Simulation summary

Compound  Symmetry  Functional  ΔH$_{f}$ [eV atom⁻¹]  observed
zinc-blende TiC  F$\bar{4}$3m  MS-B86bl  -0.2  TiC (Fm-3m): formation enthalpy = -184.6 kJ/mol